Computed values

Compound & Space group & System & Theory & Remark & Result \\
\hline
PtSTe/GaSe van der Waals heterostructure & - & - & r2SCAN+rVV10 with HSE06 band edges & - & electron barrier from the lower sheet into the upper -0.385 eV \\
Mo(111)/single-layer PbI$_{2}$ contact & - & - & r2SCAN+rVV10 & - & unrelaxed work of separation 0.755 J/m²; spacing 2.01 Å; work function of the contact 4.14 eV; change of vacuum level on adding the sheet -0.438 eV \\
InP/In0.9375Al0.0625As0.4375P0.5625 on InP(001) & - & - & HSE06 + SOC & - & electron barrier from the first layer into the second -0.118 eV; hole barrier from the first layer into the second -0.233 eV; calculated first layer's gap 1.38 eV; calculated second layer's gap 1.03 eV \\
I4/mmm Tb2O2Te(101) on P63/mmc WSe2(0001) & - & - & r2SCAN+rVV10 with HSE06 band edges & 4f levels left out & valence offset (film less substrate) 0.695 eV; conduction offset (film less substrate) 1.04 eV \\
NaBr(100) on top of InP(100) & - & - & r2SCAN+rVV10 & - & work of separation 0.511 J/m²; shortest distance across 2.94 Å; interface dipole -1.03 eV \\
Sb$_{2}$Te(0001) on top of Sr(0001) & - & - & r2SCAN+rVV10 & - & work of separation 1.37 J/m²; shortest distance across 3.30 Å; contact potential 1.46 eV \\
PbSe(111) on top of Si(111), fit 3 & - & - & r2SCAN+rVV10 & - & shortest distance across 2.27 Å \\
In(101) on top of LaSF(001) & - & - & r2SCAN+rVV10 & - & shortest distance across 2.78 Å; interface dipole -0.531 eV \\
MgI$_{2}$/MoTe$_{2}$ van der Waals heterostructure & - & - & r2SCAN+rVV10 & - & binding energy 12.0 meV/Å²; spacing 3.90 Å; interface dipole -0.104 eV \\
Ag(111) on Li2CO3(001) (zabuyelite structure) & - & - & r2SCAN+rVV10 & this method failed a lab check: a work of adhesion's change between two substrates & work of separation 0.410 J/m²; work of adhesion (at most twice the metal's surface energy) 0.410 J/m²; contact angle 132 degrees \\
YBiTe3 & R3m & scheme: MBD-FI, parts: layers & HSE06+TS (on r2SCAN+D4's structures) & - & exfoliation energy in HSE06+TS 24.5 meV/Å² \\
BaSrTi$_{2}$O$_{6}$(100) [perovskite (110)] on top of CuInSe$_{2}$(110) & - & - & r2SCAN+rVV10 with HSE06 band edges & - & valence offset (film less substrate) -2.94 eV; conduction offset (film less substrate) -0.379 eV \\
TaS$_{2}$(0001) on top of BiTaO$_{4}$(010) & - & - & r2SCAN+rVV10 & this method failed a lab check: work of separation & work of separation 0.285 J/m² \\
ScOBr/arsenene van der Waals heterostructure & - & - & r2SCAN+rVV10 with HSE06 band edges & this method failed a lab check: barrier for holes & hole barrier from the lower sheet into the upper 2.44 eV \\
Zn$_{3}$Mo$_{2}$O$_{9}$(101) on top of PtO$_{2}$(110), fit 2 & - & - & r2SCAN+rVV10 & - & work of separation 1.42 J/m²; shortest distance across 1.90 Å; interface dipole -0.850 eV \\
Sr$_{2}$B$_{2}$O$_{5}$(101) on top of trigonal SiO$_{2}$(10$\bar{1}$0) & - & - & r2SCAN+rVV10 & - & shortest distance across 1.62 Å; interface dipole -4.48 eV \\